DFT results

Calculations on the gas-phase DI process e⁻ + Bi(SiH<sub>3</sub>)<sub>2</sub> → 2e⁻ + Bi(SiH<sub>3</sub>)⁺ + SiH<sub>3</sub> with CCSD(T)//ωB97X-D3(BJ) (remark: not checked against measurements) yield a thermochemical threshold at 0 K of 9.44 eV.
With r²SCAN, we obtain for CuAl2-type Zr<sub>2</sub>Ni (r2SCAN structure) a ρ₀λ product along a (constant mean free path approximation) of 13.9 ×10⁻¹⁶ Ω m², a ρ₀λ product along c (constant mean free path approximation) of 17.1 ×10⁻¹⁶ Ω m² and a constant-mean-free-path ρλ (harmonic mean over the three principal axes) of 14.8 ×10⁻¹⁶ Ω m².
Calculations on CO2 adsorbed on bare α-quartz SiO2(0001), closed by siloxane bridges (coverage 0.70 per nm², intact) with r2SCAN+rVV10 yield an adsorption-induced deformation energy of the surface of 0.00 eV, an energy cost of distorting the adsorbate from its free geometry to its adsorbed geometry of 0.00 eV, an adsorbate-slab interaction energy, excluding deformation energies of -0.22 eV, a non-local van der Waals contribution to the adsorption energy of -0.12 eV, an adsorption ΔZPE of 0.02 eV and a highest normal-mode wavenumber of the adsorbate in the harmonic approximation of 2412 cm^-1.
Calculations on the reaction Mo(CH2CHCH2)Cp(CO)2(g) + 3 H2(g) → Mo(s) + 4 C2H4(g) + 2 CO(g) with rev-vdW-DF2 (remark: this method missed its lab check, putting depositions too far uphill) yield an electronic reaction energy ΔE<sub>r</sub> of 2.43 eV, a ΔG<sub>rxn</sub> (200 °C, each gas at 1 bar) of 0.68 eV, a ΔG<sub>rxn</sub> (300 °C, each gas at 1 bar) of 0.26 eV and a ΔG<sub>rxn</sub> (400 °C, each gas at 1 bar) of -0.13 eV.